Computed values

- the reaction CH3CNC(CH2)CH2* → CH2C(CH2)NCCH2* + H* on Al-terminated θ-CuAl2(001): optB88-vdW//rev-vdW-DF2 (remark: the same calculation in rev-vdW-DF2 missed its lab check; the surface itself rearranges) activation barrier relative to the adsorbed reactant 0.92 eV
- bare AlN(10-10), band of the antisymmetric deformation of CH3 bonded to N (the higher in wavenumber of 2 such; 2 modes per cell) at the reacting site after the step SiMe3(NMe2) → SiMe3* + NMe2*, cell area 0.9 nm²: GGA-PBEsol (remark: the product may have lower forms) intensity-weighted mean harmonic frequency 1426 cm⁻¹
- self-trapped holes (a peroxide at charge +2) in amorphous In-Ga oxide (In:Ga = 1:1), on atoms within a few Å of an O site at the top of the valence band, originally bonded to Ga at 1.82 Å, Ga at 1.88 Å, In at 2.26 Å: r²SCAN (remark: a learned potential made the glass; not checked against measurements, and a related check on crystals missed; a single hole may be bound too weakly; one site in one model) (2+/+) defect level below the bottom of the conduction band 1.62 eV, (+/0) defect level below the bottom of the conduction band 1.75 eV, (2+/+) defect level above the top of the valence band 0.12 eV, (+/0) defect level above the top of the valence band 0.00 eV
- isolated system of one neutral sodium atom and one neutral strontium atom, CM-frame energies, classical scattering off the repulsive wall of the lowest electronic state found: scalar-relativistic CCSD(T) (remark: not checked against measurements) transport cross section at 100 eV 3.50 Å², transport cross section at 300 eV 1.90 Å², transport cross section at 1000 eV 0.936 Å², transport cross section at 3000 eV 0.423 Å²
- amorphous In-Zn mixed oxide with a molar In-to-Zn ratio of 1:5, hydroxyl's O at interstitial H (charge -1; with two electrons trapped on metals): HSE06 ΔSCF on r²SCAN geometries (remark: a learned potential made the glass; most sites may ionize in a larger cell; some sites include a lasting rearrangement of the glass; most sites are probably less stable than at charge +1) 1σ of the O 1s CLS (N = 8 sites) 0.46 eV
- clean Cu(111) surface, full inhibitor layer of hexanethiol (bound by HexSH → C6H13S* + ½ H2), supercell area 1.48 nm², surface density 6.1 molecules per nm²: optB88-vdW//r²SCAN+rVV10 (remark: r2SCAN+rVV10 missed its lab check on layers' densities and losses) reaction energy per molecule, averaged over the layer -1.63 eV, re-adsorption reaction energy of the least strongly bound molecule -2.15 eV
- β-Ga₂O₃, migration of the nickel interstitial, path: the lowest for long-range travel along one line, charge +1: GGA-PBEsol (remark: a rival form or path lies close; not checked against measurements) activation volume for migration (positive when the barrier increases with pressure) -0.5 Å^3
- zinc-blende GeSi (space group F-43m), Ca on Ge's site, ordered model, charge -2, Ca relaxed off the site, no free-carrier scattering, 1e20 defects/cm³: HSE06 (partly with r²SCAN force constants) + T-matrix and Boltzmann transport (remark: the same calculation in r2SCAN missed its lab check on dopants that give free carriers; from a small supercell, whose images affect the defect strongly; the real, disordered material conducts heat much less well) decrease in the lattice contribution to the thermal conductivity at room temperature 76 %, defect contribution to the thermal resistivity at room temperature 23 m K/kW
- adsorbed rhodium cluster of 2 atoms on clean RuO₂(110), lowest-energy isomer identified, without surface reaction: GGA-PBEsol (remark: the same calculation in r2SCAN+rVV10 missed its lab check; includes a change of the slab's own moment; the slab's magnetism may be an artefact) E_b/n relative to isolated adatoms (positive = attractive) 0.58 eV, detachment energy of one atom to an isolated adatom 1.16 eV
- low-density a-InGaZnO₄ (ρ = 5.24 g/cm³), Ga atom (with a share of the trapped electrons; neighbours O at 1.86, 1.87 and 1.92 Å; nearest metal Ga at 2.44 Å; 1.45 Å from the defect) at an O vacancy (charge 0; the missing O was bonded to 2 Ga and 1 Zn; nearest metals Ga at 1.5 Å, Ga at 1.6 Å, Zn at 1.9 Å, Zn at 3.1 Å and Ga at 3.7 Å): r²SCAN (remark: a learned potential made the glass) Δn_s in the atomic sphere relative to the same atom without the defect 0.07
- the reaction CHCHCH* → C2H2* + CH* on Al/Rh-terminated RhAl(110): r²SCAN+rVV10//rev-vdW-DF2 (remark: the same calculation in rev-vdW-DF2 missed its lab check; the saddle has no imaginary mode on a rigid slab; the barrier may be too low, as DFT didn't follow the whole path) activation barrier relative to the adsorbed reactant 1.29 eV
- conversion of adsorbed CHCHCCHCHO and adsorbed oxygen into adsorbed CCHCCHCHO and adsorbed OH on Ru(0001): harmonic transition-state theory on RPBE//rev-vdW-DF2 log10 k_fwd (s⁻¹ per site, unit coverages) at 200 °C -1.6, log10 k_fwd (s⁻¹ per site, unit coverages) at 300 °C 1.1, log10 k_fwd (s⁻¹ per site, unit coverages) at 400 °C 3.0, 300 °C reverse rate constant per site at unit coverages, log10(k/s⁻¹) 4.8